Calculated properties

rhombohedral Sc4SeTe2 (space group No. 166), (11-20) biaxial strain, ε = +1% by PBEsol => strain normal to the (11-20) plane -0.739 %
Ti5Al2C3 MAX phase, (11-20) biaxial strain, ε = -1% by r2SCAN => strain normal to the (11-20) plane 0.422 %